Computed values

Be2 Fe2 Os1 Si3 [P4/mmm] by DFT-r2SCAN => theoretical density 8.05 g/cm3, cohesive energy per atom 5.14 eV per atom, electronic DOS g(EF) 0.137 per eV per atom
ThIrSb [P63mc] by DFT-r2SCAN => theoretical density 12.54 g/cm3, energy relative to competing phases 68 meV/atom, cohesive energy per atom 6.19 eV per atom, electronic DOS g(EF) 0.26 per eV per atom
B1 Nd1 Pt3 [P4mm] by DFT-r2SCAN => theoretical density 14.98 g/cm3, energy relative to competing phases -40 meV/atom, electronic DOS g(EF) 0.12 per eV per atom
C6 Ca2 Zn1 [P-3m1] by r²SCAN+rVV10 => theoretical density 2.79 g/cm3, energy relative to competing phases 89 meV/atom, cohesive energy per atom 5.92 eV per atom, electronic DOS g(EF) 0.32 per eV per atom
Al7 B8 Be1 F1 O27 Sr4 [R3] by DFT-r2SCAN => theoretical density 2.74 g/cm3, energy relative to competing phases 42 meV/atom, cohesive energy per atom 6.46 eV per atom
O1 Rh1 Y3 [I4/mcm] by DFT-r2SCAN => theoretical density 6.33 g/cm3, energy relative to competing phases 131 meV/atom, cohesive energy per atom 5.70 eV per atom, electronic DOS g(EF) 1.06 per eV per atom
Ag2Bi2WO7 [Cc] by optB86b-vdW => theoretical density 8.81 g/cm3, energy relative to competing phases 56 meV/atom
MgAl2O4 spinel [Fd-3m] by DFT-r2SCAN => theoretical density 3.58 g/cm3, energy relative to competing phases -41 meV/atom, cohesive energy per atom 6.15 eV per atom [experiment: density 3.55 g/cm³ (spinel, specific gravity of mineral), cohesive energy 6.101 eV per atom]
H1 Mg2 N7 Zr6 [Fm-3m] by DFT-r2SCAN => theoretical density 6.17 g/cm3, energy relative to competing phases 64 meV/atom, cohesive energy per atom 6.19 eV per atom, electronic DOS g(EF) 0.26 per eV per atom
C4 Na5 S2 [Cmcm] by DFT-r2SCAN => theoretical density 1.97 g/cm3, energy relative to competing phases 49 meV/atom, cohesive energy per atom 4.45 eV per atom, electronic DOS g(EF) 0.13 per eV per atom
Ca1 Na2 Te1 [I4/mmm] by r²SCAN+rVV10 => theoretical density 2.44 g/cm3, energy relative to competing phases 76 meV/atom, cohesive energy per atom 2.63 eV per atom, electronic DOS g(EF) 0.30 per eV per atom
B2 In1 Ti2 [P-6m2] by DFT-r2SCAN => theoretical density 5.97 g/cm3, energy relative to competing phases -24 meV/atom, cohesive energy per atom 5.61 eV per atom, electronic DOS g(EF) 0.27 per eV per atom
In1 Pd1 [Pm-3m] by DFT-PBEsol => theoretical density 10.73 g/cm3, energy relative to competing phases 9 meV/atom, electronic DOS g(EF) 0.34 per eV per atom
strontium chromate [I4₁/a] by DFT-r2SCAN => theoretical density 4.08 g/cm3, cohesive energy per atom 5.31 eV per atom [experiment: SrCrO4 (monoclinic, P21/c): density 3.895 g/cm³ (288 K)]
Ba1 In1 K1 Li1 Na1 Te3 [P3m1] by DFT-r2SCAN => theoretical density 3.88 g/cm3, energy relative to competing phases 112 meV/atom, cohesive energy per atom 3.02 eV per atom
germanium selenide [P2₁3] by DFT-r2SCAN => theoretical density 5.03 g/cm3, energy relative to competing phases 57 meV/atom, cohesive energy per atom 3.38 eV per atom [experiment: GeSe (Pnma): cohesive energy 642 kJ/mol (heats of formation); GeSe (orthorhombic, Pnma): density 5.529 g/cm³]